DFT results

compound  system  theory  magnitude of the imaginary wavenumber [cm^-1]  aluminum–hydrogen interatomic distance for the additional bond joining the reactants [Å]  Al-H Mayer bond order (extra bond between the reactants)  net charge of the first reactant fragment from Hirshfeld population analysis [e]
transition state for conversion of AlHCl2 and H2 into AlH2Cl and HCl by homogeneous vapor-phase protonolysis  singlet pathway  ωB97X-D3(BJ)  708  1.96  0.15  0.01